Computed values

compound & system & theory & remark & result \\
\hline
amorphous In-Ga-Zn-O (In:Ga:Zn = 1:3:2) & Ga atom (bonded to 4 O; 2.73 Å from the defect) at interstitial H (charge -1; as a hydroxyl; nearest metals Ga at 2.3 Å, Zn at 2.6 Å, Ga at 2.7 Å, Zn at 2.9 Å and Zn at 3.3 Å) & LAK on r2SCAN geometries & such values missed their lab check; a learned potential made the glass; metals trap two of the electrons, and in HSE06 such forms are almost never as stable as charge +1 & C_Q (e²qQ/h) of ⁷¹Ga 20.1 MHz \\
hydrogen interstitial near the heterointerface of an amorphous HfO$_2$ film on amorphous Al$_2$O$_3$ & distance to interface 2 = 4.6 Å, in a-Al$_2$O$_3$, CN(O) = 1 at q = +1, CN(Al) = 2 at q = -1 & HSE06 & one site in one model & total spin magnetic moment (q = 0) 1 Bohr magnetons; IAO charge of the H atom, charge state 0 0.03 e; Hirshfeld spin population of the most spin-polarized atom, H, charge state 0 0.37 Bohr magnetons \\
single Ta atom on unsupported 1H-phase WS$_2$ monolayer with one substitutional O at an upper-face S site & adsorbed state for incidence from below & r2SCAN+rVV10 & - & q$_{Bader}$(Ta) 0.92 e; Hirshfeld-partitioned spin magnetization on Ta 2.85 Bohr magnetons; total spin magnetic moment 5 Bohr magnetons; r$_{min}$(Ta–S) 2.39 Å; r$_{min}$(Ta–W) 3.06 Å \\
reaction 3/2 RhSi(s) + Rh(C2H4)2Cp(g) → 1/2 Rh5Si3(s) + 23/4 C(s) + 13/4 CH4(g) & - & optB88-vdW//rev-vdW-DF2 & this method missed its lab check, putting depositions too far uphill & electronic energy of reaction -5.30 eV; ΔG$_{rxn}$ (200 °C, each gas at 1 bar) -6.63 eV; ΔG$_{rxn}$ (300 °C, each gas at 1 bar) -6.89 eV; ΔG$_{rxn}$ (400 °C, each gas at 1 bar) -7.13 eV \\